Simulation summary

When a Bi_{Ge} center in tetragonal GeO₂ is calculated with HSE, the nearest-neighbour Bi–O distance, charge state +1 is 2.02 angstrom, the bismuth displacement from the lattice site in the +1 charge state is 0.00 angstrom, the nearest-neighbour Bi–O distance, charge state 0 is 2.10 angstrom, the bismuth displacement from the lattice site in the 0 charge state is 0.00 angstrom, the nearest-neighbour Bi–O distance, charge state -1 is 2.16 angstrom and the bismuth displacement from the lattice site in the -1 charge state is 0.16 angstrom.